- AsBaCaLuO6 [#131], +1% (001) biaxial strain: PBE average in-plane normal stress (+ tensile, − compressive) 3.005 GPa
- Pb3ZrNb2O9 [Cm]: PBEsol density 8.490 g/cm³, average nearest-neighbor distance 2.132 angstrom, lattice constant a 10.08 angstrom, lattice parameter b 5.807 angstrom, lattice constant c 6.965 angstrom, β (conventional cell) 90.29 deg
- CdHgSTe [#156], -1% (0001) biaxial strain: WC theoretical energy gap 0.00 eV
- BiGaIIn [#186]: PBE mean atomic volume 37.7 Å^3/atom
- CrFeO8P2 [#11]: PBE+U mean atomic volume 11.6 Å^3/atom
- ordered Hf0.25Zr0.75O2 [#38], external pressure of 10 GPa: PET-MAD-S 1.6 (machine-learned potential) mean atomic volume 10.7 Å^3/atom
- CdMgTe4Zn2 [#8]: LDA theoretical energy gap 0.87 eV
- cubic perovskite HfO3Pb: r2SCAN+rVV10 CBM effective mass 0.28 m_e
- Cl6Cs2PbSn [#123]: PBE directionally averaged hole effective mass (harmonic mean) 0.118 m_e
- InGa3P4 [P3m1]: HSE03 theoretical smallest valence-to-conduction band gap at the same k-point 1.306 eV
- O6Pb2SnTi [#123], external pressure of 5 GPa: PBE volumetric change -2.917 %
- Ba2HfSe6Zr [#164]: PBEsol formation energy -1.61 eV atom⁻¹
- GeN2OSi [#8]: PBEsol minimum first-shell distance around N 1.719 angstrom, maximum first-shell bond length around nitrogen 1.836 angstrom
- CuAu-ordered In0.5Ga0.5Sb [#115], +2% [110] uniaxial strain: PBEsol average lateral strain -0.666 %
- Mn2Mo2Ni4P3 [#59]: PBE max. atomic spin moment ms 2.450 μB
- C2SiTi [#186], +2% (0001) biaxial strain: PET-OMAD-S (machine-learned potential) mean atomic volume 11.9 Å^3/atom